First-principles data

We ran HSE06//r²SCAN+rVV10 on partially Cl-substituted Si(100)-(2×1):H (one H per dimer atom, 1.7 H nm⁻² exchanged for Cl) (surface unit cell of 1.18 nm²) (remark: r2SCAN+rVV10 missed its lab check on level shifts) and found that its ΔE_vac vs. the unmodified surface (referenced to the potential deep in the slab) is 0.41 eV.